First-principles data

[r²SCAN+rVV10] bare rutile TiO2(110), etch step SF6(g) → F (on 1 Ti) + SF5 (on 1 O) (SF6 breaking its S-F bond), 1.15 nm² cell (remark: its electronic state is in doubt; sensitive to the slab's thickness; the saddle may be that of another motion): q_Bader(Ti, reacting atom) at the TS = 2.40 e, q_Bader(O, reacting atom) at the TS = -1.05 e, q_Bader(S, reacting atom) at the TS = 3.45 e, q_Bader(F, reacting atom) at the TS = -0.62 e